Computed values

Calculations on K2SBr5Cl (space group I4mm) with GGA-PBEsol (remark: doubtful: the cell and its end members may not have kept one structure) yield an energy of mixing from K2SCl6 and K2SBr6 in the Fm-3m structure of 3.351 meV/atom. With WC, we obtain for K2SBr3Cl3 (space group Fmm2) an energy of mixing from K2SCl6 and K2SBr6 in the Fm-3m structure of 5.210 meV/atom. With TPSS, we obtain for K2SBrCl5 (space group I4mm) (remark: doubtful: it includes the strain energy of another functional's geometry) an energy of mixing from K2SCl6 and K2SBr6 in the Fm-3m structure of 2.988 meV/atom.